{"compound": "Co3GaAl2", "space_group": "P4/mmm, no. 123", "method": "HSE06", "density of states within about 0.2 eV of the Fermi level [states/eV per atom]": 0.225}
{"compound": "LaCuO3", "space_group": "R-3c, no. 167", "system": "tantalum substituting for copper, 1/8 substitution", "method": "r2SCAN", "lattice constant a [Å]": 5.546, "lattice constant c [Å]": 13.32, "mean distance from the doped site to its 6 nearest neighbours [Å]": 1.962, "change in volume per atom [%]": 3.378}
{"compound": "Y8C4Bi (110)", "space_group": "C2/m, no. 12", "system": "10.4-Å-thick slab", "method": "optB88-vdW", "work function [eV]": 2.1}
{"compound": "LiN3", "space_group": "R-3m, no. 166", "system": "oxygen substituting for nitrogen (1-fold site), 1/24 substitution", "method": "PBEsol", "net spin moment of the cell [μB]": 0.998}
{"compound": "InGa4PSb4 (11-20)", "space_group": "R3m, no. 160", "system": "4.3-Å-thick slab", "method": "HSE06", "ionization potential [eV]": 5.4}
{"compound": "PtPd3P", "space_group": "C2/m, no. 12", "method": "vdW-DF", "density of states within about 0.4 eV of the Fermi level [states/eV per atom]": 0.472}
{"compound": "ilmenite-type LiNbO3", "system": "palladium substituting for lithium, 1/8 substitution", "method": "mBEEF", "net spin moment of the cell [μB]": 1, "largest spin moment on one atom [μB]": 0.860}
{"compound": "SrPt4Ga2Al", "space_group": "R-3m, no. 166", "system": "sodium substituting for strontium, 1/4 substitution", "method": "HSE06", "density of states within about 0.4 eV of the Fermi level [states/eV per atom]": 0.303}
{"compound": "Sr3Pd4Sb4", "space_group": "Pmmm, no. 47", "system": "neutral strontium-on-antimony antisite (3-fold site), 33-atom cell, chemical potentials of the pure elements", "method": "AM05", "remark": "doubtful: it includes the strain energy of another functional's geometry", "defect formation energy [eV]": 1.4}
{"compound": "Ti2Co3IrPt2", "space_group": "C2/m, no. 12", "method": "MACE-MPA-0 (machine-learned potential)", "energy of formation [eV per atom]": -0.5}
{"compound": "Ca2ScAg3", "space_group": "P4/mmm", "system": "Pd substituting for Ag (13-fold site), 16.7% Pd", "method": "rSCAN", "remark": "doubtful: the k-mesh, or the interpolation on it, may be too coarse", "density of states within about 0.4 eV of the Fermi level [states/eV per atom]": 0.631}
{"compound": "MoSSe", "space_group": "P3m1, no. 156", "system": "iron substituting for molybdenum (next to 3 S and 3 Se), 1/12 substitution", "method": "LDA", "net spin moment of the cell [μB]": 2, "largest spin moment on one atom [μB]": 1.825}
{"compound": "AlZrTaO6", "space_group": "P4_2nm, no. 102", "method": "PBEsol", "energy of formation [eV per atom]": -3.1}
{"compound": "AgCdInSe3", "space_group": "Cm", "system": "(010) surface, 6.4 Å film", "method": "HSE06", "surface energy [J/m²]": 0.3}
{"compound": "TaMo11Ir4", "space_group": "P1, no. 1", "system": "distant pair", "method": "optPBE-vdW", "density of states within about 0.4 eV of the Fermi level [states/eV per atom]": 1.042}
{"compound": "stannite Cu2ZnGeS4", "space_group": "I-42m, no. 121", "system": "rhenium substituting for zinc, 1/5 substitution", "method": "r²SCAN+D3(BJ)-ATM", "substitution energy [eV]": 3.7}